Simulation summary

Within DFT-LDA, a neutral Co-on-Ni antisite defect (CoNi) (site 4 of 5) in orthorhombic Co₃Ni₅ in Pmm2 (32-atom cell, Co-rich) (remark: doubtful: it includes the strain energy of another functional's geometry) is found to have a defect formation energy of 0.01 eV.
Within HSE06 hybrid DFT, the (1 0 0) surface of tetragonal Sn₅SSe₄ in I4/mmm (6.3 Å film) is found to have a calculated bandgap of 0.00 eV.
P substituting for N (site 2 of 2) in Zr8Al4CN3 in P-3m1 (1 in 9) was studied in HSEsol, where its density of electronic states g(E) within roughly 0.4 eV on either side of the Fermi level equals 0.291 states/eV per atom.
B substituting for C (site 4 of 6) in Sn2Si5C6Ge in R3m (1 in 18) was studied in r2SCAN meta-GGA, where its density of electronic states g(E) within roughly 0.4 eV on either side of the Fermi level equals 0.050 states/eV per atom.
Within TPSS, a neutral O interstitial (Oᵢ) in trigonal BaLaPd₂As₂ in P3̄m1 (24-atom cell, from the pure elements) (remark: doubtful: it includes the strain energy of another functional's geometry) is found to have a defect formation energy of -2.45 eV.
Within GGA-PBEsol, the (1 0 0) surface of tetragonal Au₄In₂SnSb in I4/mmm (5.6 Å film) (remark: doubtful) is found to have a density of electronic states g(E) within roughly 0.2 eV on either side of the Fermi level of 0.373 states/eV per atom.
The (0 1 0) surface of orthorhombic BaCaSn in Pnma (10.5 Å film) was studied in GGA-PBEsol, where its electron affinity χ equals 2.51 eV.
Within r2SCAN meta-GGA, a neutral Ca-on-Al antisite defect (CaAl) in cubic CaAlF₆ in Fm3̄m (32-atom cell) is found to have a density of electronic states g(E) within roughly 0.4 eV on either side of the Fermi level of 1.215 states/eV per atom.
Within GGA-PBEsol, Al substituting for Zn in Rh2Zn in I4/mmm (1 in 9) is found to have a cell parameter a of 2.721 angstrom, a c lattice constant of 10.86 angstrom, an average distance from the dopant site to its 12 nearest neighbors of 2.663 angstrom and a relative variation of the volume per atom of -0.064 %.
Within r2SCAN meta-GGA, the (1 0 0) surface of orthorhombic tricobalt boride in Pnma (7.6 Å film) is found to have a net magnetic moment μ of 1.14 μ_B/atom.
Within r²SCAN+SOC, tetragonal Cd₄SnS₅ in I4/mmm is found to have a density of electronic states g(E) within roughly 0.2 eV on either side of the Fermi level of 0.084 states/eV per atom.
Within GGA-PBEsol, the (101̄0) surface of rhombohedral InNiF₆ in R3̄ (5.8 Å film) is found to have a surface energy σ of 0.53 J/m².
trigonal Ba₂NiF₆ in P3̄m1 was studied in SCAN+rVV10, where its mean atomic volume equals 14.0 Å3/atom.
The (1 1 0) surface of tetragonal Ba₃Mg₄La in P4/mmm (8.8 Å film) was studied in HSEsol, where its density of electronic states g(E) within roughly 0.2 eV on either side of the Fermi level equals 1.078 states/eV per atom.
Within HSE06 hybrid DFT, the (0 0 1) surface of tetragonal CaLaSe₂ in I4₁/amd (11.9 Å film) is found to have a calculated bandgap of 0.00 eV.
A substitutional As impurity at the S site (AsS) (site 1 of 4) in trigonal HgZn₅S₄Se₂ in P3m1 (1 in 16) was studied in BLYP (remark: doubtful), where its total spin moment per cell equals 0.407 μ_B and its highest spin moment of any atom equals 0.116 μ_B.
The (0 0 1) surface of cubic YFeF₆ in Fm3̄m (8.2 Å film) was studied in GGA-PBEsol, where its ionization potential equals 7.64 eV.
Within GGA-PBEsol, BaGa4Al3 in P4/mmm is found to have a K0 of 58 GPa.
The (1 1 0) surface of cubic HfMnIrRh in F4̄3m (8.9 Å film) was studied in GGA-PBEsol, where its net magnetic moment μ equals 1.07 μ_B/atom.
Within PBEsol+U, a neutral Li vacancy defect (VLi) (4-fold site) in triclinic Cs₂Li₂TiO₄ in P1̄ (36-atom cell) is found to have a total spin moment per cell of 1 μ_B and a highest spin moment of any atom of 0.186 μ_B.
Within PET-OMat-S (machine-learned potential), Co2PdNi3 in C2/m is found to have a lowest optical phonon frequency at Γ (imaginary shown as negative) of 112.5 cm⁻¹.
Within PET-MAD-S 1.6 (machine-learned potential), a neutral F vacancy (6-fold site) in Cs2ZnF5 in P4/mmm (32-atom cell, from the pure elements) is found to have a defect formation energy of 0.80 eV.
Within r2SCAN meta-GGA, the (100) surface of BaInGa2Ge in C2 (4.8 Å film) (remark: doubtful: it includes the strain energy of another functional's geometry) is found to have a surface energy σ of 0.54 J/m².
A film with its surfaces parallel to the (100) planes of Y₂Zn₂Al (about 10 Å thick (on the ordered crystal's own axes), with Gd for the outermost Y) was studied in r2SCAN meta-GGA, where its density of electronic states g(E) within roughly 0.2 eV on either side of the Fermi level equals 0.727 states/eV per atom, its spin polarization near the Fermi level equals -5.15 % and its highest spin moment of any atom equals 7.389 μ_B.
rhombohedral Te₄O₉ in R3̄ was studied in HSE06 hybrid DFT, where its calculated widest gap in the density of states around EF equals 3.572 eV and its calculated E_LUMO − E_HOMO equals 3.572 eV.
tetragonal NiHfAs₂ in P4/nmm was studied in DFT-LDA, where its ΔHf equals -0.73 eV/atom.
Within GGA-PBEsol, monoclinic Ag₂AlGaSe₄ in Pc is found to have a mean atomic volume of 24.2 Å3/atom.
Within M06-SX, a neutral Te-on-Se antisite defect (TeSe) in monoclinic Sn₄SeTe₃ in P2/c (32-atom cell) (remark: doubtful: the cells may differ in a second way, such as a distortion that only some of them made, so their differences needn't come from the stated change) is found to have a calculated widest gap in the density of states around EF of 0.259 eV and a calculated E_LUMO − E_HOMO of 0.259 eV.
Within SevenNet-l3i5 (machine-learned potential), rhombohedral CaLaAsSe in R3m is found to have a ΔHf of -1.77 eV/atom.
Within GGA-PBEsol, Na2ThAg2Se4 in C2/m is found to have a K0 of 34 GPa.
Within GGA-PBEsol, the (1 1 0) surface of tetragonal Ti₂Ru₃Ni₂Al₃ in P4mm (6.4 Å film) is found to have a surface energy σ of 2.31 J/m².
The (0 0 1) surface of orthorhombic Ca₃VN₃ in Cmcm (5.0 Å film) was studied in DFT-LDA (remark: doubtful: it includes the strain energy of another functional's geometry), where its surface energy σ equals 1.03 J/m².